DFT results

Q: What does r2SCAN give for Ga2IrLa5 [Pbam]?
A: The Ga 4s PDOS per atom integrated over occupied states is 1.2, the occupied Ga 4s band center relative to the Fermi level is -5.64 eV, the Ga 4p PDOS per atom integrated over occupied states is 2.2 and the occupied Ga 4p band center relative to the Fermi level is -1.03 eV.

Task: estimate the r2SCAN result for ZnPt7Sr2P3 [I-4m2].
Answer: Pt 5d PDOS per atom integrated over occupied states 9.0, occupied Pt 5d band center relative to the Fermi level -3.58 eV, Zn 3d PDOS per atom integrated over occupied states 10, occupied Zn 3d band center relative to the Fermi level -7.20 eV, P 3p PDOS per atom integrated over occupied states 3.8 and occupied P 3p band center relative to the Fermi level -4.65 eV

Task: estimate the r2SCAN+rVV10 result for Al2BaBr8 [P2/c].
Answer: Ba 5p PDOS per atom integrated over occupied states 6.0, mean energy of the filled barium 5p states measured from the valence band edge -11.35 eV, Al 3p PDOS per atom integrated over occupied states 1.6, Br 4p PDOS per atom integrated over occupied states 5.5 and mean energy of the filled bromine 4p states measured from the valence band edge -1.35 eV

Task: estimate the r2SCAN+rVV10 result for SiSb [C2/m].
Answer: Si 3p PDOS per atom integrated over occupied states 2.7, mean energy of the filled silicon 3p states measured from the valence band edge -4.06 eV, Sb 5s PDOS per atom integrated over occupied states 1.7, mean energy of the filled antimony 5s states measured from the valence band edge -9.11 eV, Sb 5p PDOS per atom integrated over occupied states 3.2 and mean energy of the filled antimony 5p states measured from the valence band edge -3.07 eV

Q: What does r2SCAN give for Sr4PtAu3 [Pmm2]?
A: The Pt 5d PDOS per atom integrated over occupied states is 9.5, the occupied Pt 5d band center relative to the Fermi level is -2.50 eV, the Au 5d PDOS per atom integrated over occupied states is 9.9 and the occupied Au 5d band center relative to the Fermi level is -4.77 eV.

Task: estimate the r2SCAN result for GaAsO3 [Pcca].
Answer: Ga 4s PDOS per atom integrated over occupied states 0.5, mean energy of the filled gallium 4s states measured from the valence band edge -6.64 eV, Ga 4p PDOS per atom integrated over occupied states 0.8, mean energy of the filled gallium 4p states measured from the valence band edge -4.45 eV, As 4s PDOS per atom integrated over occupied states 1.5 and mean energy of the filled arsenic 4s states measured from the valence band edge -7.82 eV

Task: estimate the r2SCAN result for PdFe3P2 [Pmc2_1].
Answer: Fe 3d PDOS per atom integrated over occupied states 6.9, occupied Fe 3d band center relative to the Fermi level -2.41 eV, Pd 4d PDOS per atom integrated over occupied states 9.1, occupied Pd 4d band center relative to the Fermi level -3.83 eV, P 3p PDOS per atom integrated over occupied states 3.7 and occupied P 3p band center relative to the Fermi level -5.46 eV

Task: estimate the r2SCAN+U result for PaFeF6 [Immm].
Answer: Fe 3d PDOS per atom integrated over occupied states 6.1, mean energy of the filled iron 3d states measured from the valence band edge -4.70 eV, Pa 6d PDOS per atom integrated over occupied states 1.1, mean energy of the filled protactinium 6d states measured from the valence band edge -7.26 eV, Pa 5f PDOS per atom integrated over occupied states 1.7 and mean energy of the filled protactinium 5f states measured from the valence band edge -2.46 eV

Task: estimate the r2SCAN result for Zn3Sr2Ge [Pmm2].
Answer: Zn 3d PDOS per atom integrated over occupied states 10, occupied Zn 3d band center relative to the Fermi level -7.32 eV, Ge 4s PDOS per atom integrated over occupied states 1.7, occupied Ge 4s band center relative to the Fermi level -8.13 eV, Ge 4p PDOS per atom integrated over occupied states 4.3 and occupied Ge 4p band center relative to the Fermi level -1.86 eV

Q: What does r2SCAN give for HfNb2Ga [Cmcm]?
A: The Hf 5d PDOS per atom integrated over occupied states is 2.9, the occupied Hf 5d band center relative to the Fermi level is -1.75 eV, the Nb 4d PDOS per atom integrated over occupied states is 4.2, the occupied Nb 4d band center relative to the Fermi level is -1.81 eV, the Ga 4s PDOS per atom integrated over occupied states is 1.1 and the occupied Ga 4s band center relative to the Fermi level is -6.78 eV.

Q: What does r2SCAN+rVV10 give for TlGeBrF2 [P2_1/m]?
A: The Tl 6s PDOS per atom integrated over occupied states is 1.9, the mean energy of the filled thallium 6s states measured from the valence band edge is -3.14 eV, the Tl 6p PDOS per atom integrated over occupied states is 0.5, the mean energy of the filled thallium 6p states measured from the valence band edge is -3.06 eV, the Ge 4s PDOS per atom integrated over occupied states is 1.6 and the mean energy of the filled germanium 4s states measured from the valence band edge is -4.95 eV.

Task: estimate the r2SCAN+rVV10 result for C3H6ClNO [P2_1/c].
Answer: N 2p PDOS per atom integrated over occupied states 4.1, mean energy of the filled nitrogen 2p states measured from the valence band edge -4.68 eV, Cl 3p PDOS per atom integrated over occupied states 5.2 and mean energy of the filled chlorine 3p states measured from the valence band edge -1.82 eV

Q: What does r2SCAN+rVV10 give for AcSeCl [Pnma]?
A: The Ac 6d PDOS per atom integrated over occupied states is 1.7, the Ac 5f PDOS per atom integrated over occupied states is 0.4, the mean energy of the filled actinium 5f states measured from the valence band edge is -2.64 eV, the Se 4p PDOS per atom integrated over occupied states is 4.6, the mean energy of the filled selenium 4p states measured from the valence band edge is -1.24 eV and the Cl 3p PDOS per atom integrated over occupied states is 5.3.

Q: What does r2SCAN+U give for V2NpPoO8 [Cm]?
A: The Np 6d PDOS per atom integrated over occupied states is 1.2, the mean energy of the filled neptunium 6d states measured from the valence band edge is -5.39 eV, the Np 5f PDOS per atom integrated over occupied states is 4.0, the mean energy of the filled neptunium 5f states measured from the valence band edge is -0.51 eV, the V 3d PDOS per atom integrated over occupied states is 3.0 and the mean energy of the filled vanadium 3d states measured from the valence band edge is -5.07 eV.

Task: estimate the r2SCAN result for Sr3Zn4Ga2 [C2/m].
Answer: Zn 3d PDOS per atom integrated over occupied states 10, occupied Zn 3d band center relative to the Fermi level -7.29 eV, Ga 4s PDOS per atom integrated over occupied states 1.7, occupied Ga 4s band center relative to the Fermi level -5.95 eV, Ga 4p PDOS per atom integrated over occupied states 3.5 and occupied Ga 4p band center relative to the Fermi level -1.50 eV

Task: estimate the r2SCAN+U result for UGdRa2O6 [Fm-3m].
Answer: U 5f PDOS per atom integrated over occupied states 2.6, mean energy of the filled uranium 5f states measured from the valence band edge -1.63 eV, O 2p PDOS per atom integrated over occupied states 4.9 and mean energy of the filled oxygen 2p states measured from the valence band edge -2.87 eV

Task: estimate the r2SCAN result for Cu2O5As [Pc].
Answer: O 2p PDOS per atom integrated over occupied states 5.0 and mean energy of the filled oxygen 2p states measured from the valence band edge -3.81 eV

Q: What does r2SCAN give for ZnPtIrZr [I-4m2]?
A: The Zn 3d PDOS per atom integrated over occupied states is 9.9 and the occupied Zn 3d band center relative to the Fermi level is -7.45 eV.

Q: What does r2SCAN+U give for GaMnCuO4 [P4_122]?
A: The Cu 3d PDOS per atom integrated over occupied states is 9.7, the mean energy of the filled copper 3d states measured from the valence band edge is -1.32 eV, the Mn 3d PDOS per atom integrated over occupied states is 4.8, the mean energy of the filled manganese 3d states measured from the valence band edge is -5.13 eV, the Ga 4s PDOS per atom integrated over occupied states is 0.5 and the mean energy of the filled gallium 4s states measured from the valence band edge is -7.30 eV.

Task: estimate the r2SCAN result for Al3Au2PdHf3 [P-62m].
Answer: Al 3p PDOS per atom integrated over occupied states 2.5 and occupied Al 3p band center relative to the Fermi level -3.39 eV

Q: What does r2SCAN give for InPdRhCa [F-43m]?
A: The In 5p PDOS per atom integrated over occupied states is 2.2 and the occupied In 5p band center relative to the Fermi level is -2.97 eV.

Task: estimate the r2SCAN result for SnKCsO3 [C2/c].
Answer: Cs 5p PDOS per atom integrated over occupied states 5.9, mean energy of the filled cesium 5p states measured from the valence band edge -7.29 eV, K 3p PDOS per atom integrated over occupied states 6.0, mean energy of the filled potassium 3p states measured from the valence band edge -12.11 eV, Sn 5s PDOS per atom integrated over occupied states 0.7 and mean energy of the filled tin 5s states measured from the valence band edge -5.62 eV

Task: estimate the r2SCAN result for Pd3YS4 [Pm-3n].
Answer: Y 4d PDOS per atom integrated over occupied states 1.7, Pd 4d PDOS per atom integrated over occupied states 9.0, occupied Pd 4d band center relative to the Fermi level -3.35 eV, S 3p PDOS per atom integrated over occupied states 4.6 and occupied S 3p band center relative to the Fermi level -4.50 eV

Q: What does r2SCAN give for ScInGe [Cmcm]?
A: The Ge 4s PDOS per atom integrated over occupied states is 1.4, the occupied Ge 4s band center relative to the Fermi level is -8.47 eV, the Ge 4p PDOS per atom integrated over occupied states is 3.1 and the occupied Ge 4p band center relative to the Fermi level is -2.72 eV.